Simulation summary

[r²SCAN] Ge_Ru substitutional defect in amorphous Ru46W28N26, site-averaged (remark: not checked against measurements; a learned potential made the glass; only 1 site gave a value; sites were chosen for an easy hop of the host's atom): barrier to hop into a neighbouring Ru vacancy = 0.12 eV, activation energy of the vacancy hop relative to Ru's own (barrier difference less binding) = -0.83 eV